First-principles data

clean RuO₂(110), reaction aniline → NHPh* + H* (by N-H scission), surface cell area 1.18 nm²
functional: rev-vdW-DF2//r²SCAN+rVV10
remark: not checked against measurements; its electronic state is in doubt; r2SCAN+rVV10's magnetism here may be an artefact
E(adsorbed products) − E(separated reactants): -2.21 eV

the reaction RhCl(PF3)2(g) → Rh(s) + 2 PF3(g) + 1/2 Cl2(g)
functional: ωB97M-V with measured sublimation enthalpies
remark: this method missed its lab check
ΔH(298 K) of reaction: 0.32 eV

N_O defect in amorphous InGaZnO₄ with a low mass density of 5.53 g cm⁻³, fourfold-coordinated O site, originally 1.82 Å from Zn, 1.90 Å from Ga, 2.21 and 2.49 Å from two In
functional: DFT (r2SCAN)
remark: a learned potential made the glass; not checked against measurements, and a related check on crystals missed; one site in one model
incorporation energy of ½N₂ into the O vacancy (initial charge 0, final charge -1, Fermi energy at the CBM, negative if exothermic): -0.26 eV
incorporation energy of ½N₂ into the O vacancy (initial charge +2, final charge -1, Fermi energy at the CBM, negative if exothermic): -0.25 eV

4H-silicon carbide in P6₃mc, complex formed by substitutional As on the Si site and interstitial C, 4H polytype, charge 0, spin 1/2, on the hexagonal site of Si, about Cs symmetry, nucleus: C with 3 Si at 1.87 to 1.90 Å and 1 As at 1.90 Å, 3.0 Å from the atom with the most spin, mean of 2 alike
functional: hybrid DFT (HSE06)
A_iso(¹³C): 25.2 MHz
dipolar ¹³C hyperfine coupling constant T (A∥ = a_iso + 2T): 2.94 MHz
N↑ − N↓ in the atom's Voronoi cell: 0.028 electrons
local s-channel spin population (PAW-sphere projection): 0.004 electrons
atomic p spin population ρp (PAW sphere): 0.014 electrons